First-principles data

1. GeSi3TaW (space group Amm2), (010) face, film thickness 6.9 Å: DFT (PBEsol) surface formation energy 2.4 J/m^2
2. GaAlN2 (space group Pmn21), (100) surface, 6.3 Å film: DFT (PBEsol) surface formation energy 2.1 J/m^2
3. B1 CNb, (001) face, film thickness 11.2 Å: DFT (PBEsol) (remark: doubtful: it includes the strain energy of another functional's geometry) surface formation energy 1.6 J/m^2 [measured: CNb (Fm-3m): mean surface energy 2.35 J/m²]
4. fluorite-type CoSi2 (space group Fm-3m), (111) surface, 9.2 Å film: DFT (PBEsol) (remark: doubtful: it includes the strain energy of another functional's geometry) surface formation energy 1.8 J/m^2
5. Ni4TiW (space group C2/m), (100) face, film thickness 15.7 Å: PET-OMat-S (machine-learned potential) surface formation energy 2.4 J/m^2
6. CsCl-type CsI, (110) face, film thickness 16.5 Å: DFT (PBE) surface formation energy 0.1 J/m^2
7. TiW4 (space group C2/m), (100) face, film thickness 12.8 Å: PET-OMat-S (machine-learned potential) surface formation energy 3.3 J/m^2
8. FeNi2 (space group P2/m), (001) surface, 18.1 Å film: optB88-vdW (remark: doubtful: it includes the strain energy of another functional's geometry) surface formation energy 2.6 J/m^2
9. AgCoO2 (space group R-3m), (11-20) face, film thickness 5.7 Å: DFT-LDA (remark: doubtful: it includes the strain energy of another functional's geometry) surface formation energy 1.8 J/m^2
10. CaCuP (space group P63/mmc), (11-20) surface, 4.0 Å film: r2SCAN meta-GGA (remark: doubtful: it includes the strain energy of another functional's geometry) surface formation energy 1.2 J/m^2
11. ferroelectric LiTaO3 (space group R3c), (11-20) surface, 5.1 Å film: RPBE (remark: doubtful: it includes the strain energy of another functional's geometry) surface formation energy 0.8 J/m^2
12. LaO3Y (space group P-3m1), (11-20) face, film thickness 5.6 Å: r2SCAN+D3(BJ)-ATM surface formation energy 1.5 J/m^2
13. SrF2 (space group Pnma), (001) surface, 7.4 Å film: DFT-LDA surface formation energy 0.9 J/m^2 [measured: SrF2 (fluorite, Fm-3m): surface energy 0.42 J/m² (controlled cleavage)]
14. LiI (space group Fm-3m), (110) surface, 6.3 Å film: LAK (remark: doubtful: it includes the strain energy of another functional's geometry) surface formation energy 0.2 J/m^2
15. HfO2 (space group P42/nmc), (100) face, film thickness 5.4 Å: revPBE (remark: doubtful: it includes the strain energy of another functional's geometry) surface formation energy 1.5 J/m^2
16. InGaTe5 (space group I-4), (100) surface, 15.9 Å film: PET-MAD-S 1.6 (machine-learned potential) surface formation energy 0.2 J/m^2
17. BaSrHf2O6 (space group I-42m), (100) surface, 5.8 Å film: SevenNet-0 (machine-learned potential) surface formation energy 0.9 J/m^2
18. AlN2Y (space group P3m1), (11-20) face, film thickness 5.2 Å: DFT (PBE) (remark: doubtful: it includes the strain energy of another functional's geometry) surface formation energy 0.9 J/m^2
19. CGePbSi (space group R3m), (11-20) face, film thickness 5.8 Å: PET-OMat-S (machine-learned potential) surface formation energy 0.9 J/m^2
20. AlNi (space group P6/mmm), (10-11) face, film thickness 4.8 Å: MACE-MPA-0 (machine-learned potential) surface formation energy 2.0 J/m^2
21. rhombohedral Sb, (0001) face, film thickness 14.7 Å: DFT (PBE) (remark: doubtful: it includes the strain energy of another functional's geometry) surface formation energy 0.1 J/m^2
22. 2H-AlCuO2 (space group P63/mmc), (11-20) face, film thickness 7.1 Å: DFT (PBEsol) surface formation energy 1.5 J/m^2
23. Al3Cu (space group R-3m), (010) face, film thickness 7.0 Å: PET-OMat-S (machine-learned potential) surface formation energy 1.0 J/m^2
24. CoCuNi (space group P3m1), (11-20) face, film thickness 5.0 Å: PET-OMat-S (machine-learned potential) surface formation energy 2.2 J/m^2
25. hcp Au, (0001) face, film thickness 4.8 Å: DFT (PBEsol) (remark: doubtful: the k-mesh, or the interpolation on it, may be too coarse) surface formation energy 0.9 J/m^2 [measured: Au (fcc, Fm-3m): mean surface energy 1.4 J/m²]
26. melilite-type La2N4O3Si3, (100) face, film thickness 7.8 Å: DFT (PBEsol) surface formation energy 2.2 J/m^2
27. AgLiTa2Te6 (space group C2/m), (010) face, film thickness 5.5 Å: PET-OMAD-S (machine-learned potential) surface formation energy 0.8 J/m^2
28. ordered W0.5Mo0.5 (space group Cmmm), (010) face, film thickness 8.9 Å: revPBE (remark: doubtful: it includes the strain energy of another functional's geometry) surface formation energy 3.0 J/m^2
29. IrMoO5 (space group Amm2), (010) face, film thickness 7.9 Å: PET-MAD-S 1.6 (machine-learned potential) surface formation energy 0.7 J/m^2
30. marcasite-type FeP2 (space group Pnnm), (010) face, film thickness 14.0 Å: DFT (PBEsol) (remark: doubtful) surface formation energy 2.1 J/m^2
31. CuSe2 (space group Pnnm), (100) surface, 15.0 Å film: DFT (PBE) (remark: doubtful: it includes the strain energy of another functional's geometry) surface formation energy 0.3 J/m^2
32. EuGe2-type CaSi2 (space group P-3m1), (11-20) face, film thickness 3.9 Å: DFT-LDA (remark: doubtful: it includes the strain energy of another functional's geometry) surface formation energy 1.1 J/m^2